- Ru4Al23Pb (Cm): HSE mean density of states in a window of roughly ±0.4 eV centred on E_F 0.236 states/eV per atom
- LaFe2PN (Cmcm): HISS mean density of states in a window of roughly ±0.4 eV centred on E_F 0.339 states/eV per atom
- Ba2GaSi3 (Fmmm), neutral Ga vacancy, 24-atom cell: r²SCAN mean density of states in a window of roughly ±0.4 eV centred on E_F 0.413 states/eV per atom
- LaPdAuSn2 (P4/nmm): HSEsol mean density of states in a window of roughly ±0.4 eV centred on E_F 0.344 states/eV per atom
- tetragonal Au₁₄ZnIn (P4/mmm), neutral In self-interstitial, calculated in a cell of 32 atoms: r²SCAN+SOC mean density of states in a window of roughly ±0.4 eV centred on E_F 0.288 states/eV per atom
- hexagonal HfTiAsP (P6̄m2): HSE mean density of states in a window of roughly ±0.4 eV centred on E_F 0.261 states/eV per atom
- rhombohedral Mg₅Zn (R32), Hg on the Zn site, sublattice concentration 1/8: HSE (remark: doubtful) mean density of states in a window of roughly ±0.4 eV centred on E_F 0.283 states/eV per atom
- trigonal Ta₂W₄CN₅ (P3m1), neutral C vacancy defect, calculated in a cell of 48 atoms: GGA-PBEsol mean density of states in a window of roughly ±0.4 eV centred on E_F 0.332 states/eV per atom
- rhombohedral SrMg₂Rh (R3m): GGA-PBEsol mean density of states in a window of roughly ±0.4 eV centred on E_F 0.497 states/eV per atom
- triclinic Nb₂MoSe₆ (P1̄): rVV10 mean density of states in a window of roughly ±0.4 eV centred on E_F 0.396 states/eV per atom
- HfTe3 (P21/m): rev-vdW-DF2 mean density of states in a window of roughly ±0.4 eV centred on E_F 0.326 states/eV per atom
- monoclinic Sr₂PdNiAs₄ (Pm), Ag on the Pd site, sublattice concentration 1/4: MS-PBEl (remark: doubtful: the average over energy may be far from the value at the Fermi level itself, and can even change the other way) mean density of states in a window of roughly ±0.4 eV centred on E_F 0.400 states/eV per atom
- monoclinic W₃Si₅C₈ (Cm), neutral Si on the C site (site 4 of 8), calculated in a cell of 32 atoms: vdW-DF mean density of states in a window of roughly ±0.4 eV centred on E_F 0.226 states/eV per atom
- orthorhombic CaPd₃Si₂ (Imm2), Ge on the Si site (site 2 of 2), sublattice concentration 1/12: HSE mean density of states in a window of roughly ±0.4 eV centred on E_F 0.290 states/eV per atom
- tetragonal Y₂RuPt₃Ga₄ (P4̄m2): r²SCAN+SOC mean density of states in a window of roughly ±0.4 eV centred on E_F 0.472 states/eV per atom
- Zr2TaC2N (P3m1), Si substituting for C (next to 3 Ta and 3 Zr), 1 in 8: SCAN mean density of states in a window of roughly ±0.4 eV centred on E_F 0.233 states/eV per atom